First-principles data

Within r2SCAN+rVV10, harmonic, KAcPo2 (P-3m1) (element: K) is found to have a r2SCAN+vdW frequency of the lowest optical mode at Γ (imaginary modes shown as negative) of 63 cm^-1, a max. phonon frequency at q = 0 (r2SCAN, without NAC) of 134 cm^-1, a softest cell-doubling zone-boundary phonon in r2SCAN (imaginary frequencies given as negative) of 19 cm^-1, a largest-magnitude imaginary frequency in the r2SCAN phonon spectrum (shown as negative, 0 if none) of 0 cm^-1, a maximum phonon frequency (r2SCAN) of 145 cm^-1 and a phonon DOS centroid (r2SCAN) of 75 cm^-1.
Within r2SCAN+rVV10, harmonic, KBaP (F-43m) (element: Ba) is found to have a r2SCAN+vdW frequency of the lowest optical mode at Γ (imaginary modes shown as negative) of 117 cm^-1, a max. phonon frequency at q = 0 (r2SCAN, without NAC) of 183 cm^-1, a softest cell-doubling zone-boundary phonon in r2SCAN (imaginary frequencies given as negative) of 58 cm^-1, a largest-magnitude imaginary frequency in the r2SCAN phonon spectrum (shown as negative, 0 if none) of 0 cm^-1, a maximum phonon frequency (r2SCAN) of 240 cm^-1 and a phonon DOS centroid (r2SCAN) of 124 cm^-1.
Within r2SCAN+rVV10, harmonic, Fr2Ba2AsP (P4mm) (element: Ba) is found to have a r2SCAN+vdW frequency of the lowest optical mode at Γ (imaginary modes shown as negative) of 24 cm^-1, a max. phonon frequency at q = 0 (r2SCAN, without NAC) of 186 cm^-1, a softest cell-doubling zone-boundary phonon in r2SCAN (imaginary frequencies given as negative) of 6 cm^-1, a largest-magnitude imaginary frequency in the r2SCAN phonon spectrum (shown as negative, 0 if none) of 0 cm^-1, a maximum phonon frequency (r2SCAN) of 212 cm^-1 and a phonon DOS centroid (r2SCAN) of 83 cm^-1.
Within r2SCAN+rVV10, harmonic, FrBaP (P4/nmm) (element: Ba) is found to have a r2SCAN+vdW frequency of the lowest optical mode at Γ (imaginary modes shown as negative) of 26 cm^-1, a max. phonon frequency at q = 0 (r2SCAN, without NAC) of 203 cm^-1, a softest cell-doubling zone-boundary phonon in r2SCAN (imaginary frequencies given as negative) of 6 cm^-1, a largest-magnitude imaginary frequency in the r2SCAN phonon spectrum (shown as negative, 0 if none) of 0 cm^-1, a maximum phonon frequency (r2SCAN) of 229 cm^-1 and a phonon DOS centroid (r2SCAN) of 94 cm^-1.
TlScSe2 (P63/mmc) (element: Tl) was studied in r2SCAN+rVV10, harmonic, where its r2SCAN+vdW frequency of the lowest optical mode at Γ (imaginary modes shown as negative) equals 31 cm^-1, its max. phonon frequency at q = 0 (r2SCAN, without NAC) equals 302 cm^-1, its softest cell-doubling zone-boundary phonon in r2SCAN (imaginary frequencies given as negative) equals 18 cm^-1, its largest-magnitude imaginary frequency in the r2SCAN phonon spectrum (shown as negative, 0 if none) equals 0 cm^-1, its maximum phonon frequency (r2SCAN) equals 303 cm^-1 and its phonon DOS centroid (r2SCAN) equals 124 cm^-1.